Simulation summary

An O atom (bonded to C) of intact adsorbed CO on aminated (001) surface of monoclinic HfO$_2$ with 3.8 bridging NH$_2$ and 3.8 bridging OH groups per nm² (adsorption density 0.95 nm⁻²) was studied in PBEsol ΔSCF on r2SCAN+rVV10 geometries (remark: its lab check passed, but had no case like this; the surface is metastable, as it has a lower form; less sure, as electrons probably drifted into a level that the hole pulls down), where its O 1s core-level binding energy (CLBE, from the surface's pre-adsorption vacuum level, aligned to one measured peak) equals 539.55 eV and its O 1s binding energy shift relative to the substrate peak equals 4.74 eV.